Computed values

DFT-HSE06 gives orthorhombic SrZn2O3 (Cmc2_1) a calculated band gap of 3.3 eV.